DFT results

Rh3Ni in I4/mmm | r2SCAN (remark: doubtful) | bulk modulus: 256 GPa
Al6PtLa2Si4(10-11) in R-3m, no. 166, 10.8 Å thick | HSE06 | computed band gap: 0.00 eV
ordered IrIn0.2Ga0.8 in P4/mmm, no. 123 | vdW-DF2 | density of electronic states g(E) within roughly 0.2 eV on either side of the Fermi level: 0.284 states/eV per atom
Nb7Pt in R-3m, Au substituting for Pt, 1 in 4 | HISS | density of electronic states g(E) within roughly 0.4 eV on either side of the Fermi level: 0.577 states/eV per atom
Zr3GeO(100) in Cmcm, no. 63, 3.5 Å thick | r2SCAN | density of electronic states g(E) within roughly 0.2 eV on either side of the Fermi level: 0.523 states/eV per atom
Ga3RuMg2 in R-3m, no. 166, neutral gallium on the ruthenium site, 24-atom host supercell | SCAN+rVV10 | density of electronic states g(E) within roughly 0.4 eV on either side of the Fermi level: 0.321 states/eV per atom
NiTi3 in Pm-3n, no. 223, molybdenum replacing titanium, 1/24 substitution | PET-OMat-S (machine-learned potential) | substitution energy E_sub: -0.10 eV
TiCrIr6 in P4/mmm, neutral Ti vacancy, 32-atom cell, from the pure elements | PET-OMat-S (machine-learned potential) | formation energy E_f: 4.62 eV